Calculated properties

Task: estimate the r2SCAN+rVV10 result for a Si atom (in C2H6FSi; bonded to F and 2 C, and to Ru of the surface) of reacted SiMe3F (split into C2H6FSi (on Ru) and CH3 (on Ru)) on bare (110) face of RuAl (coverage 1.00 × 10¹⁴ cm⁻²) (remark: other products may be lower).
Answer: r(Si-F) 1.69 Å, r(Si-C) 1.88 Å, Si–Ru bond length to the surface 2.42 Å and height h above the top non-H atom of the adsorbate-free slab 2.4 Å

Q: What does HSE06 on r2SCAN geometries give for an H atom (of a hydroxyl; nearest O at 0.994 and 1.78 Å; its O has Ga at 1.95 Å (which has 5 O), Ga at 2.03 Å (6 O), In at 2.32 Å (5 O)) at interstitial H (charge +1; as a hydroxyl; nearest metals Ga at 2.5 Å, Ga at 2.6 Å, Ga at 2.6 Å, In at 2.8 Å and In at 2.9 Å) in amorphous In-Ga mixed oxide with a molar In-to-Ga ratio of 2:1 (remark: such values missed their lab check, which had only other elements; a learned potential made the glass)?
A: The quadrupolar coupling C_Q(²H) is 0.207 MHz and the ηQ is 0.04.

Q: What does DFT-PBEsol give for wurtzite GaN with Y on 41.7% of the cation sites (stress-free, one quasi-random Ga28Y20N48 cell) (remark: not checked against measurements)?
A: The thickness coupling coefficient kt² is 14.7 %.

Q: What does rev-vdW-DF2 give for the surface step Ru(CO)4(ads) → Ru(CO)3(ads) + CO(ads) on CsCl-structured RuSi(110) with mixed Ru/Si termination (remark: this method missed its lab check; an earlier saddle may be higher; it probably has a faster way to split; no saddle was found on the path)?
A: The top of the proposed energy profile, referenced to the adsorbed reactant is 0.32 eV and the energy of the highest point on the proposed path relative to the gas-phase reactant is -3.02 eV.

Q: What does rev-vdW-DF2 give for the elementary step CH3N(C)CH3* + * → CH3N(C)CH2* + H* on W(110) (remark: not checked against measurements)?
A: The reaction energy with each species adsorbed separately is -0.36 eV.

Task: estimate the DLPNO-CCSD(T)/CBS//B3LYP-D4 plus ωB97M-V/SMD solvation result for Si-Cl cleavage in SiH(SiH3)2-Cl by F⁻ (halogen-etched Si cluster model, aqueous) (3 additional explicit H₂O, etchant at 1 mol L⁻¹, associative reaction path) (remark: this method missed its lab check; no saddle was found, so a constrained structure stands in for it).
Answer: Gibbs energy at 25 °C of the second transition state, where the silicon–chlorine bond breaks, referenced to infinitely separated reactants 1.9 kJ mol⁻¹

Task: estimate the r2SCAN-D4//ωB97X-D3(BJ) result for dissociative electron ionisation of an isolated TaOI2 molecule giving neutral TaOI, I⁺ and 2 outgoing electrons (remark: not checked against measurements; includes a large, rough spin-orbit shift; a ground state's spin is unsure).
Answer: thermodynamic threshold energy at 0 K 14.20 eV

Q: What does ωB97M-V//ωB97X-D3(BJ) give for gaseous Ir(MeCp)(CO) (name: carbonyl(methylcyclopentadienyl)iridium)?
A: The Ir(5d) character of the attached electron's orbital at the anion's equilibrium geometry is 52 %, the C(2p) character of the attached electron's orbital at the anion's equilibrium geometry is 38 %, the O(2p) character of the attached electron's orbital at the anion's equilibrium geometry is 7 % and the r_rms (added-electron orbital, anion at its optimized geometry) is 1.9 Å.

Q: What does ωB97M-V//ωB97X-D3(BJ) give for dissociative electron ionisation of an isolated CH2FBr molecule giving neutral CH2F, Br⁺ and 2 outgoing electrons?
A: The thermodynamic threshold energy at 0 K is 14.59 eV.

Task: estimate the PBEsol (partly with r2SCAN force constants) + T-matrix and Boltzmann transport result for indium vacancies in bixbyite indium sesquioxide (In position of site symmetry S6, defect charge -3, defect density 1E20/cm³, electron-phonon scattering not included) (remark: the same calculation in r2SCAN missed its lab check on dopants that give free carriers; the defect's scattering is probably a little low; a lower structure may have been missed; this charge state may not be the stable one).
Answer: mean defect-induced phonon scattering rate at 0.5 THz 0.29 ns⁻¹, mean defect-induced phonon scattering rate at 1 THz 5.0 ns⁻¹, mean defect-induced phonon scattering rate at 1.5 THz 28 ns⁻¹, mean defect-induced phonon scattering rate at 2 THz 64 ns⁻¹, mean defect-induced phonon scattering rate at 3 THz 100 ns⁻¹ and mean defect-induced phonon scattering rate at 4 THz 100 ns⁻¹

Q: What does PBE0-D3(BJ) give for the gas-phase reaction Ga(nBu)Cl2 → GaCl2 + nBu?
A: The Ga-C bond length to the leaving ligand in the reactant is 1.943 Å, the sum of Wiberg-Mayer bond orders to the leaving ligand is 0.87, the relaxed bond stiffness (inverse compliance) of the bond being cleaved is 240 N/m, the q_Bader(LG), reactant (LG = leaving group) is -0.27 e and the electronic dissociation energy to frozen fragments is 340 kJ mol⁻¹.

Task: estimate the RPBE result for B19 AuCd in Pmma (remark: not checked against measurements).
Answer: Sharvin conductance per unit area through the (001) plane 0.754 ×10¹⁵ S/m², Sharvin conductance per unit area through the (100) plane 0.788 ×10¹⁵ S/m², Sharvin conductance per unit area through the (010) plane 0.768 ×10¹⁵ S/m², Sharvin conductance per unit area through the (110) plane 0.771 ×10¹⁵ S/m², Sharvin conductance per unit area through the (101) plane 0.789 ×10¹⁵ S/m² and Sharvin conductance per unit area through the (011) plane 0.758 ×10¹⁵ S/m²

Task: estimate the HISS result for the N_O defect in amorphous InGaZnO4 with a low mass density of 5.24 g cm⁻³ (Fermi level at Ec, μ referenced to ½E[N2] and ½E[O2]) (remark: a learned potential made the glass; not checked against measurements, and a related check on crystals missed; a single hole may be bound too weakly).
Answer: site-to-site standard deviation of the formation energy in charge state 0 0.19 eV

Task: estimate the r2SCAN+rVV10 result for a rocksalt (RS) Al0.75Sc0.25N supercell with 6.25 substitutional Zn atoms per 100 cation sites and 2.08 compensating vacancies per 100 N sites (stress-free, Al33Sc12Zn3N47 SQS supercell, one configuration).
Answer: effective coordination number of aluminum 5.7, mean interatomic distance from Al to its bonded neighbors 2.052 Å, effective coordination number of scandium 5.8, mean interatomic distance from Sc to its bonded neighbors 2.155 Å, effective coordination number of zinc 5.2 and mean interatomic distance from Zn to its bonded neighbors 2.123 Å

Q: What does transition-state theory on r2SCAN+rVV10 give for the etch step (*O)3Si(OH) + HF(g) → (*O)3SiF + H2O(g) (HF replacing OH) on amorphous SiO2 with 2.1 OSiMe3 and 2.1 OH per nm² (at the Si that starts bonded to O at 1.60, O at 1.61, O at 1.62 and O at 1.65 Å, whose 1.62 Å bond breaks, 1.45 nm² cell) (remark: this method missed its lab check on barriers; one patch of a glass that a learned potential made; one site of one small amorphous model)?
A: The log10 of the elementary-step rate per free surface site in s⁻¹ from the gas at p = 1 Torr and T = 25 °C is -7.2, the log10 of the elementary-step rate per free surface site in s⁻¹ from the gas at p = 1 Torr and T = 250 °C is -3.2, the log10 of the elementary-step rate per free surface site in s⁻¹ from the gas at p = 1 Torr and T = 600 °C is -1.0, the log₁₀ of the surface reaction rate constant k (s⁻¹) from the adsorbed state at 25 °C is -6.0, the log₁₀ of the surface reaction rate constant k (s⁻¹) from the adsorbed state at 250 °C is 1.7 and the log₁₀ of the surface reaction rate constant k (s⁻¹) from the adsorbed state at 600 °C is 5.8.

Q: What does ωB97M-V//r2SCAN+rVV10 give for the reaction Al* + 3 F* + 3 HNMe2(g) → Al vacancy + Al(NMe2)3(g) + 3 HF(g) at a top Al atom (originally bonded to 2 O and 2 F) on a-Al2O3 surface, F surface density 7.2 nm⁻² (1.11 nm^2 surface supercell) (remark: r2SCAN+rVV10 missed its lab check on which materials etch; one patch of a glass that a learned potential made; the surface is metastable, as it has a lower form)?
A: The total reaction energy per atom removed is 6.24 eV.

Task: estimate the DD-PBE0 on HSE06 geometries result for carbon on the aluminum site (CAl) in wurtzite aluminium nitride (charge 0, spin 1/2, about Cs symmetry, nucleus: Al with 4 N at 1.87 to 1.94 Å, 2.76 Å from the atom with the most spin, mean of 2 alike) (remark: the isotropic part lacks core polarization).
Answer: isotropic ²⁷Al HFCC 16.5 MHz and axial part b of the aluminum-27 hyperfine interaction (A∥ = A_iso + 2b) 1.56 MHz

Task: estimate the ωB97M-V//ωB97X-D3(BJ) result for dissociative electron ionisation of an isolated NiHBr molecule into NiH⁺, atomic bromine and 2 outgoing electrons (remark: not checked against measurements).
Answer: thermodynamic threshold energy at 0 K 11.33 eV

Q: What does DFT-r2SCAN give for a pair of substitutional In and Rh atoms on the Ag sublattice of Ag (elemental silver) in No. 225 (supercell of 108 sites, pair distance 5.05 Å, ideal sites 5.03 Å apart, 2 shared host neighbours)?
A: The shortest Rh-Ag interatomic distance is 2.86 Å and the offset Δr(Rh) from the lattice site is 0.02 Å.

Task: estimate the BEEF-vdW on rescaled rev-vdW-DF2 geometries result for interstitial H in the subsurface of Si-terminated Mo3Si(110) (1.5 H/nm², most stable site at a depth of 2.15–4.3 Å) (remark: the same calculation in rev-vdW-DF2 missed its lab check on pure metals).
Answer: reaction energy ΔE for 1/2 H2(g) → absorbed H (ΔE < 0 exothermic) 1.09 eV and ΔE vs. H(ads) 1.03 eV

Task: estimate the DFT-PBEsol result for Re at the coincidence interface of Mo(110) with Ta-terminated WC-type TaN(0001) (one solute atom per 1.05 nm², matched at 15:14 surface cells, rotated by 0.4°, TaN strained by 1.4% and -0.7%) (remark: not checked against measurements; an idealized interface, with no sites tried inside the TaN).
Answer: E_seg at the most favorable segregation site, relative to a substitutional site in bulk Mo (negative if bound) -0.27 eV

Q: What does B2GP-PLYP-D3(BJ)//ωB97X-D3(BJ) give for dissociative electron ionisation of an isolated InFCl molecule giving neutral InCl, F⁺ and 2 outgoing electrons (remark: not checked against measurements)?
A: The thermodynamic threshold energy at 0 K is 19.96 eV.

Q: What does optB88-vdW//r2SCAN+rVV10 give for the reaction MoF6 → MoF5* + F* on Cu (111), bare (simulation cell cross-section 0.88 nm²) (remark: r2SCAN+rVV10 missed its lab check on barriers)?
A: The activation energy from the adsorbed state is 1.20 eV and the transition-state level, with the zero of energy at the separated reactants is 0.16 eV.

Q: What does rev-vdW-DF2 give for Rh(CH2CHCH2)* + H* → Rh* + CH3CHCH2* on Rh(211) (remark: this method missed its lab check)?
A: The ΔE‡ from the separately adsorbed reactants is 0.65 eV.

Task: estimate the r2SCAN with a full core hole result for an O atom (neighbours Ga at 1.97 Å (which has 3 O), Zn at 2.01 Å (4 O), In at 2.15 Å (4 O), In at 2.32 Å (6 O); 2.5 Å from the defect) at an O vacancy (charge 0; the missing O was bonded to 1 In, 1 Ga and 1 Zn; nearest metals Ga at 1.5 Å, Zn at 1.6 Å, In at 2.2 Å, Zn at 3.3 Å and Zn at 3.4 Å) in amorphous indium gallium zinc oxide with an atomic ratio of In:Ga:Zn = 2:1:2 (1 eV broadening, energies calibrated against the measured ZnO peak) (remark: not checked against measurements; a learned potential made the glass).
Answer: O K-edge absorption intensity at the top of peak 1 of 3 (as a cross section) 0.38 Mb, σ_peak (O K-edge, 2nd of 3 peaks) 1.03 Mb and oxygen K-edge X-ray absorption cross section at peak 3 of 3 0.93 Mb

Q: What does ωB97M-V//ωB97X-D3(BJ) give for gaseous GaH(NMe3) (name: hydrido(trimethylamine)gallium)?
A: The ground-state spin multiplicity (2S + 1) is 1.

Q: What does DFT-r2SCAN give for Si3Ge in the P-4m2 structure with 4.17% C occupancy of the Si sublattice (1.5×10²¹ cm⁻³) (ordered alloy, periodic array of neutral dopants, site beside 4 Si, at the undoped r2SCAN lattice, site symmetry -42m, no spin-orbit coupling) (remark: not checked against measurements; another form is close in energy, and other methods may prefer it)?
A: The doping-induced valence band edge shift (aligned at the host cores) is -0.004 eV, the spectral weight retained by the valence band edge is 93 %, the atom-projected weight of C at the valence band edge EV is 2.7 %, the CBM energy of the doped crystal relative to the pristine CBM, after alignment at the host cores is -0.047 eV, the spectral weight retained by the conduction band edge is 98 % and the projection of the CBM state onto C is 0.0 %.

Q: What does r2SCAN-D4/SMD//B3LYP-D4 give for the wet-etch reaction in which aqueous OH⁻ breaks the Ge-Ge bond of germanium modeled as a GeH2(OH)-GeH3 cluster (3 additional explicit H₂O, etchant at 1 mol L⁻¹, associative reaction path) (remark: this method missed its lab check)?
A: The free energy of the product complex with respect to the isolated reactants at 25 °C is 11.4 kJ mol⁻¹.

Q: What does DFT-HSE06 give for Si migration by the vacancy mechanism in cubic Y2O3 in Ia-3 (path: the lowest for long-range travel, on Y's site, paired with a vacancy of Y, charge -2) (remark: a rival form or path lies close; not checked against measurements)?
A: The ΔVm (> 0 if the migration barrier rises under compression) is -6.3 Å³, the lowest slope of migration energy vs. tensile biaxial strain in the (001) plane among hop orientations is -24 meV/%, the highest slope of migration energy vs. tensile biaxial strain in the (001) plane among hop orientations is 188 meV/%, the smallest signed change in migration barrier per unit tensile strain over all orientations, uniaxial stress along [110] is -43 meV/% and the max. dE_m/dε over orientations (uniaxial stress ∥ [110], tensile ε > 0) is 190 meV/%.

Task: estimate the ωB97X-D3(BJ) result for gaseous W(CO)5(NCMe)⁻ (doublet, in loosely held pieces, anion of: (acetonitrile)pentacarbonyltungsten).
Answer: vibrational zero-point energy 2.355 eV

Task: estimate the ωB97M-V/SMD//B3LYP-D4 result for the combined attack of HF(aq) and H3O⁺(aq) that cleaves the Si–N bond in silicon nitride modeled as the cluster Si(NHSiH3)2(NH2)-NH2 (3 additional explicit water molecules, 1 M preassociated etchant, associative pathway) (remark: this method missed its lab check; the change with temperature is unreliable; rough, as its top isn't a saddle; ωB97M-V's Si-N barriers are far below those from measured etch rates).
Answer: overall free-energy barrier ΔG‡ (80 °C, largest climb from the reactants or any earlier minimum) 35.8 kJ mol⁻¹ and decadic logarithm of the Eyring–Polanyi rate per bond in s⁻¹ at 80 °C with the pre-formed etchant complex at 1 mol dm⁻³ 7.6

Task: estimate the LAK on r2SCAN geometries result for an O atom (bonded to 1 In, 1 Ga and 2 Zn at 1.93 to 2.11 Å) in amorphous indium gallium zinc oxide with an atomic ratio of In:Ga:Zn = 5:1:3 (defect-free, melt-quenched sample 3) (remark: such values missed their lab check; a learned potential made the glass).
Answer: ¹⁷O quadrupolar coupling constant C_Q 3.12 MHz